Computed values

Q: What does DFT-PBE give for a neutral Mn vacancy in B2 MnZn (Pm-3m) (32-atom cell)?
A: The average outward displacement of the defect's nearest neighbors is -0.166 Å and the maximum host-atom displacement is 0.166 Å.

Q: What does DFT-PBE give for Ni2AsSb (P-6m2)?
A: The calculated E_g is 0.0 eV.